First-principles data

We ran rVV10 on Cl substituting for Te in W3MoSe6Te2 (Cm) (1 in 4) and found that its substitution energy is -0.37 eV. When calcium replacing cobalt (Ca_Co) in C15 TiCo₂ (Fd3̄m, no. 227) (site fraction 1/16) is calculated with PBEsol, the substitution energy is 4.15 eV. When iodine replacing selenium (I_Se) (site 5 of 6) in TaW₃S₂Se₆ (Pm, no. 6) (site fraction 1/12) is calculated with PET-OMat-S (machine-learned potential) (remark: doubtful: it includes the strain energy of another functional's geometry), the substitution energy is 1.61 eV. When nitrogen replacing sulfur (N_S) (next to 2 Mo and 1 W) in a sheet of WMoS₂Se₂ (site fraction 1/12) is calculated with HSE06, the substitution energy is 2.22 eV. We ran PET-OMat-S (machine-learned potential) on molybdenum replacing rhodium (Mo_Rh) in NbRh (P4/mmm, no. 123) (site fraction 1/16) and found that its substitution energy is 1.62 eV. When gold replacing nickel (Au_Ni) (site 1 of 2) in Ni₂CuAl (I4̄m2, no. 119) (site fraction 1/16) is calculated with r2SCAN (remark: doubtful: it includes the strain energy of another functional's geometry), the substitution energy is 0.38 eV. When mercury replacing gallium (Hg_Ga) (site 2 of 4) in CdGa₄P₄S (Cm, no. 8) (site fraction 1/12) is calculated with MACE-MPA-0 (machine-learned potential), the substitution energy is 1.53 eV. When molybdenum replacing zirconium (Mo_Zr) in ZrRu₃C (Pm3̄m, no. 221) (site fraction 1/8) is calculated with PBEsol, the substitution energy is 2.76 eV. We ran r2SCAN on zirconium replacing aluminum (Zr_Al) in CsCl-type RuAl (site fraction 1/16) and found that its substitution energy is -0.07 eV. When tantalum replacing scandium (Ta_Sc) in ScPdIn₅ (P4/mmm, no. 123) (site fraction 1/4) is calculated with r2SCAN+SOC (remark: doubtful: it includes the strain energy of another functional's geometry), the substitution energy is 3.11 eV. When bromine replacing sulfur (Br_S) (next to 2 Sn and 1 Zr) in a sheet of ZrSnS₂Te₂ (site fraction 1/12) is calculated with PBEsol, the substitution energy is -0.52 eV. When germanium replacing nickel (Ge_Ni) in FeNi₂S₄ (I4₁/amd, no. 141) (site fraction 1/8) is calculated with AM05 (remark: doubtful: it includes the strain energy of another functional's geometry), the substitution energy is 0.86 eV. We ran PET-OMAD-S+D3(BJ) (machine-learned potential) on aluminum replacing gallium (Al_Ga) (site 1 of 3) in In₃Ga₃As₂Sb₄ (Pmm2, no. 25) (site fraction 1/6) and found that its substitution energy is 0.08 eV. When hafnium replacing platinum (Hf_Pt) in fluorite-type PtIn₂ (site fraction 1/8) is calculated with PBEsol, the substitution energy is 3.18 eV. When aluminum replacing gallium (Al_Ga) (12-fold site) in SrCoGa₅ (P4/mmm, no. 123) (site fraction 1/20) is calculated with vdW-DF3-opt1 (remark: doubtful: it includes the strain energy of another functional's geometry), the substitution energy is 0.30 eV. We ran PBEsol on aluminum replacing iron (Al_Fe) in Sc₂FePt (Fm3̄m, no. 225) (site fraction 1/8) and found that its substitution energy is -0.48 eV. When cadmium replacing boron (Cd_B) in CsBC₄N₄ (C2/c, no. 15) (site fraction 1/4) is calculated with PBEsol, the substitution energy is 5.22 eV. When tin replacing germanium (Sn_Ge) in Cu₂ZnGeTe₄ (I4̄2m, no. 121) (site fraction 1/4) is calculated with PBEsol+D3(BJ) (remark: doubtful: it includes the strain energy of another functional's geometry), the substitution energy is -0.23 eV. When selenium replacing oxygen (Se_O) in HgO (P3₂21, no. 154) (site fraction 1/12) is calculated with rev-vdW-DF2, the substitution energy is 1.05 eV. We ran AM05 on Te substituting for Sb in Al2AsSb (R-3m) (1 in 13) (remark: doubtful: it includes the strain energy of another functional's geometry) and found that its substitution energy is -0.47 eV. We ran HSE06 on zirconium replacing titanium (Zr_Ti) (14-fold site) in Ti₃SiC (Cmcm, no. 63) (site fraction 1/18) and found that its substitution energy is 0.34 eV. We ran PBEsol on Co substituting for Pd in WPdNi6 (P4/mmm) (1 in 4) and found that its substitution energy is 0.41 eV. When substitutional cadmium (Cd_Ge) (site 2 of 2) in 4H-Ge (site fraction 1/72) is calculated with MACE-MPA-0 (machine-learned potential), the substitution energy is 0.81 eV. We ran r2SCAN+SOC on Mo substituting for Ta (site 1 of 2) in Ta3Nb4 (I4/mmm) (1 in 15) (remark: doubtful: it includes the strain energy of another functional's geometry) and found that its substitution energy is -0.29 eV. We ran PBEsol on Ti substituting for Nb (site 1 of 4) in Nb2AsP (P1) (1 in 12) (remark: doubtful) and found that its substitution energy is -0.03 eV. When B substituting for C (site 1 of 2) in Na2Ca2C3O9 (Amm2) (1 in 6) is calculated with HSE06, the substitution energy is -0.11 eV. When bismuth replacing germanium (Bi_Ge) in CdGeO₃ perovskite (site fraction 1/8) is calculated with r2SCAN+rVV10, the substitution energy is 3.58 eV. When mercury replacing indium (Hg_In) in NaAgIn₂Te₄ (I4̄2m, no. 121) (site fraction 1/8) is calculated with r2SCAN, the substitution energy is 1.37 eV. We ran SOGGA11 on lead replacing hafnium (Pb_Hf) (site 1 of 2) in Hf₅TiN₆ (R32, no. 155) (site fraction 1/20) (remark: doubtful: it includes the strain energy of another functional's geometry) and found that its substitution energy is 7.33 eV. We ran r2SCAN on zinc replacing platinum (Zn_Pt) in Fe₄Pt (I4/m, no. 87) (site fraction 1/5) and found that its substitution energy is 0.76 eV. We ran r2SCAN+rVV10 on manganese replacing titanium (Mn_Ti) in columbite TiO₂ (site fraction 1/8) and found that its substitution energy is 4.16 eV. We ran SevenNet-l3i5 (machine-learned potential) on lithium replacing hafnium (Li_Hf) in hexagonal HfB₂ (site fraction 1/8) and found that its substitution energy is 2.28 eV.